At the r2SCAN with half a core hole level, the O atom (of those within 4 Å) whose 1s level changes most at an O vacancy (charge +2) in InGaZnO4 in a low-density amorphous state at 5.24 g/cm³ (remark: such values missed their lab check; a learned potential made the glass; some sites aren't minima in HSE06; most sites include a lasting rearrangement of the glass) shows a shift of the O K-edge absorption centroid relative to the same atom without the defect, mean over the 3 sites bonded to 2 In, 1 Ga and 1 Zn of -0.35 eV, a defect-induced shift of the O K-edge XANES centroid for the same atom (mean of the 4 sites with 2 In + 1 Zn coordination) of -0.28 eV, a defect-induced shift of the O K-edge XANES centroid for the same atom (mean of the 3 sites with 2 In + 2 Zn coordination) of -0.16 eV and a shift of the O K-edge absorption centroid relative to the same atom without the defect, mean over the 5 sites bonded to 1 In, 1 Ga and 1 Zn of -0.23 eV.